First-principles data

* the reaction CH3C(CH)C(CH)CH3* + O* → CH3C(C)C(CH)CH3* + OH* on Ru(10-11): harmonic transition-state theory on r2SCAN+rVV10//rev-vdW-DF2 (remark: the same calculation in rev-vdW-DF2 missed its lab check on barriers) log₁₀(k_1/s⁻¹), forward step, per site with θ = 1 for each adsorbed reactant, T = 200 °C -0.1, log₁₀(k_1/s⁻¹), forward step, per site with θ = 1 for each adsorbed reactant, T = 300 °C 2.3, log₁₀(k_1/s⁻¹), forward step, per site with θ = 1 for each adsorbed reactant, T = 400 °C 4.0, log10 of the reverse reaction rate per site in s⁻¹ at unit coverages and 300 °C 1.1
* the reaction Al(CH3)2* + MoO2Cl2* → Al(CH3)2Cl* + MoO2Cl* on Mo(110): harmonic transition-state theory on rev-vdW-DF2 (remark: this method missed its lab check on barriers; only an estimate, as no saddle converged) log₁₀(k_1/s⁻¹), forward step, per site with θ = 1 for each adsorbed reactant, T = 200 °C 8.8, log₁₀(k_1/s⁻¹), forward step, per site with θ = 1 for each adsorbed reactant, T = 300 °C 9.4, log₁₀(k_1/s⁻¹), forward step, per site with θ = 1 for each adsorbed reactant, T = 400 °C 9.8, log10 of the reverse reaction rate per site in s⁻¹ at unit coverages and 300 °C 10.6